First-principles data

Cu1 Ge64 (#166), neon at an interstitial site by DFT-r2SCAN (remark: with the framework broken) -> single-atom neon binding energy in the host -1.72 eV
Co4 Ge1 Ni15 (#123), neon at an interstitial site by DFT-r2SCAN (remark: with the framework broken) -> single-atom neon binding energy in the host -7.49 eV
As4 Sc5 Te1 (#71), neon at an interstitial site by DFT-r2SCAN -> single-atom neon binding energy in the host -3.81 eV, ΔV_rel(Ne_i) 19.4 Å³, Ne-induced change in net cell magnetic moment (one atom added) 0.00 Bohr magnetons
Sc5Zr3N8 (R-3m), interstitial Ne by DFT-r2SCAN -> single-atom neon binding energy in the host -6.23 eV, ΔV_rel(Ne_i) 13.2 Å³, Ne-induced change in net cell magnetic moment (one atom added) 0.00 Bohr magnetons
ordered MgTe0.5Se0.5 (#160), neon at an interstitial site by r2SCAN+rVV10 -> single-atom neon binding energy in the host -0.54 eV, ΔV_rel(Ne_i) 8.3 Å³, Ne-induced change in net cell magnetic moment (one atom added) 0.00 Bohr magnetons
Pd6Ag3Te (P21/m), interstitial Ne by DFT-r2SCAN (remark: with the framework broken) -> single-atom neon binding energy in the host -3.31 eV
W2C (Pbcn), interstitial Ne by DFT-r2SCAN -> single-atom neon binding energy in the host -7.29 eV, ΔV_rel(Ne_i) 11.1 Å³, Ne-induced change in net cell magnetic moment (one atom added) 0.00 Bohr magnetons
rocksalt CrN, neon at an interstitial site by DFT-r2SCAN (remark: with the framework broken) -> single-atom neon binding energy in the host -9.66 eV
Al5 Co1 (#140), neon at an interstitial site by DFT-r2SCAN -> single-atom neon binding energy in the host -3.72 eV, ΔV_rel(Ne_i) 14.5 Å³, Ne-induced change in net cell magnetic moment (one atom added) 0.00 Bohr magnetons
Au1 Pt7 (#225), neon at an interstitial site by DFT-r2SCAN (remark: sensitive to the k-mesh) -> single-atom neon binding energy in the host -6.90 eV
ordered Hf0.5Ti0.5Pd3 (#194), neon at an interstitial site by DFT-r2SCAN -> single-atom neon binding energy in the host -5.32 eV, ΔV_rel(Ne_i) 19.7 Å³, Ne-induced change in net cell magnetic moment (one atom added) 0.00 Bohr magnetons
CoAl2 (Fd-3m), interstitial Ne by DFT-r2SCAN -> single-atom neon binding energy in the host -4.82 eV, ΔV_rel(Ne_i) 17.0 Å³, Ne-induced change in net cell magnetic moment (one atom added) 0.00 Bohr magnetons
Cu4Si (I4/m), interstitial Ne by DFT-r2SCAN (remark: with the framework broken) -> single-atom neon binding energy in the host -5.40 eV
ordered Hf0.25Ti0.75N (#221), neon at an interstitial site by DFT-r2SCAN (remark: with the framework broken) -> single-atom neon binding energy in the host -7.64 eV
Zn3Te2Se (Cc), interstitial Ne by r2SCAN+rVV10 -> single-atom neon binding energy in the host -0.95 eV, ΔV_rel(Ne_i) 10.6 Å³, Ne-induced change in net cell magnetic moment (one atom added) 0.00 Bohr magnetons
N6 W5 (#193), neon at an interstitial site by DFT-r2SCAN -> single-atom neon binding energy in the host -2.81 eV, ΔV_rel(Ne_i) 5.1 Å³, Ne-induced change in net cell magnetic moment (one atom added) 0.00 Bohr magnetons
B1 Ni3 (#62), neon at an interstitial site by DFT-r2SCAN -> single-atom neon binding energy in the host -6.91 eV, ΔV_rel(Ne_i) 15.9 Å³, Ne-induced change in net cell magnetic moment (one atom added) 0.00 Bohr magnetons
C2 Ga1 Ta4 (#63), neon at an interstitial site by DFT-r2SCAN -> single-atom neon binding energy in the host -6.69 eV, ΔV_rel(Ne_i) 14.1 Å³, Ne-induced change in net cell magnetic moment (one atom added) 0.00 Bohr magnetons
Pt10 Zr7 (#64), neon at an interstitial site by DFT-r2SCAN -> single-atom neon binding energy in the host -4.39 eV, ΔV_rel(Ne_i) 16.4 Å³, Ne-induced change in net cell magnetic moment (one atom added) 0.00 Bohr magnetons
MgSi (P21/m), interstitial Ne by DFT-r2SCAN -> single-atom neon binding energy in the host -2.41 eV, ΔV_rel(Ne_i) 20.2 Å³, Ne-induced change in net cell magnetic moment (one atom added) 0.00 Bohr magnetons